Computed values

* α-cristobalite SiO₂(101) surface with 4.9 single silanol groups per nm², band of the O-H stretch of OH bonded to Si (one mode per cell) at the reacting site after the step O-H* + Hf(OMe)4 → O-Hf(OMe)3* + MeOH, in-plane cell area of 1.6 nm²: PBEsol (remark: such values missed their lab check in r2SCAN+rVV10; the product may have lower forms) vibrational frequency in the harmonic approximation 3705 cm⁻¹
* diamond cubic Si (space group Fd-3m), interstitial H next to interstitial H, charge 0, nearly D2d symmetry, local vibrational mode: the 3rd highest of 4, mainly a rattling of the whole H2 molecule: r²SCAN vibrational frequency in the harmonic approximation 722 cm⁻¹, vibrational wavenumber in the harmonic approximation using a cell with 64 sites and a single k point 739 cm⁻¹
* β-Si₃N₄(0001) surface terminated with 6.0 NH₂ and 6.0 NH per nm², band of the twist of NH2 bonded to two Si (mixed with the Mo-N stretch of N bonded to Mo and Si; the higher in wavenumber of 2 such; one mode per cell) at the reacting site after the step N-MoF5* + N2H4 → N-MoF4(NHNH2)* + HF (earlier: MoF6 binds at N-H and loses F as HF; one surface proton had also moved), in-plane cell area of 1.5 nm²: rev-vdW-DF2 (remark: such values missed their lab check in r2SCAN+rVV10; the product may have lower forms) vibrational frequency in the harmonic approximation 1109 cm⁻¹
* monoclinic HfO2 (space group P21/c), In on Hf's site next to N on O's site, charge +4, at a 3-fold site of O, C1 symmetry, local vibrational mode: the 2nd highest of 3, mainly a stretch of O-N: r²SCAN (remark: its lab check passed, but had no case like this; the structure may be metastable in r2SCAN) vibrational frequency in the harmonic approximation 1173 cm⁻¹, harmonic vibrational frequency with the defect's ¹⁴N replaced by ¹⁵N 1148 cm⁻¹, harmonic vibrational frequency with ¹⁸O substituted for ¹⁶O at an O site 1.29 Å from the defect N atom 1151 cm⁻¹
* alpha-aluminium oxide, complex formed by Al-site Ge and a H interstitial, charge -1, C3 symmetry, local vibrational mode: the highest of 2, mainly a stretch of Ge-H: HSE06 at r2SCAN's lattice (remark: rough, as the stretch pulls hard on its neighbours) vibrational frequency in the harmonic approximation 2591 cm⁻¹
* 2×1-reconstructed (100) face of germanium with one hydrogen atom chemisorbed on every dimer atom, band of the bend of GeH bonded to three Ge (8 modes per cell) at the reacting site before the step Ge-H* + Hf(NMe2)4 → Ge-Hf(NMe2)3* + HNMe2, in-plane cell area of 1.3 nm²: rev-vdW-DF2 mean harmonic wavenumber weighted by IR intensity 517 cm⁻¹
* monoclinic ZrO2 (space group P21/c), N on O's site next to interstitial H, charge +2, at a 3-fold site of O, C1 symmetry, local vibrational mode: the highest of 3, mainly a stretch of N-H: HSE06 at r2SCAN's lattice vibrational frequency in the harmonic approximation 3440 cm⁻¹
* otherwise hydrogen-covered (112̄0) face of 4H-SiC, band of the C-Si stretch of SiH3 bonded to C (mixed with the motion of the slab's own bonds; one mode per cell) at the reacting site after the step SiH4(g) → SiH3* + H* (at two bonded surface atoms (bare Si and bare C)), in-plane cell area of 1.1 nm²: r2SCAN+rVV10 (remark: the product may have lower forms) vibrational frequency in the harmonic approximation 767 cm⁻¹
* adsorbate-free Ru(0001), loss peak (mostly the antisymmetric C-H stretch of CH3 bonded to C) in the infrared difference spectrum (after less before, reacting groups only, field normal to the surface, 20 cm-1 line width) of the step Et* + H* → C2H6 (earlier: C2H6 dissociates at a bond to H), in-plane cell area of 1.0 nm²: r2SCAN+rVV10 (remark: such values missed their lab check in r2SCAN+rVV10; the product may have lower forms) vibrational frequency in the harmonic approximation 3074 cm⁻¹